Calculated properties

r2SCAN+U run on Bi2Mg6O9 [Aem2] finished: shear modulus = 63 GPa, Young's modulus E = 156 GPa
r2SCAN run on Yb6Cu22Zn [R3m] finished: shear modulus = 39 GPa, Young's modulus E = 104 GPa